## Al3VO6 (space group R3), (0001) surface
r2SCAN+U results
surface energy per unit area: 1.7 J/m²

## (8-3-52) AlOsRu6Ti6 surface (space group R-3)
r2SCAN results
surface energy per unit area: 3.0 J/m²

## BeAl2SiO6 (space group P21/c), (110) surface
r2SCAN results
surface energy per unit area: 1.5 J/m²

## (210) Be3Te4Zn surface (space group Pmn21)
r2SCAN+rVV10 results
surface energy per unit area: 0.5 J/m²

## (0001) C3Pt2Ti2W2 surface (space group P-3m1)
r2SCAN results
surface energy per unit area: 1.6 J/m²

## (0001) IrNiSn surface (space group P63/mmc), without spin polarization
r2SCAN results
surface energy per unit area: 0.9 J/m²

## ScHf5N4 (space group C2/m), (201) surface
r2SCAN results
surface energy per unit area: 2.3 J/m²

## (101) Ge5Hf3O24Sr8 surface (space group I4/mmm)
r2SCAN results
surface energy per unit area: 1.3 J/m²

## (100) B19 IrW surface (space group Pmma)
r2SCAN results
surface energy per unit area: 2.8 J/m²

## (10-1) Ca2O3Sr surface (space group C2/m)
r2SCAN results
surface energy per unit area: 0.7 J/m²

## (011) As2KNa5 surface (space group Immm)
r2SCAN+rVV10 results
surface energy per unit area: 0.4 J/m²

## (001) Al3Ir8Li3Sn5Ta8 surface (space group Pmm2)
PBEsol results
remark: may be polar
surface energy per unit area: 2.5 J/m²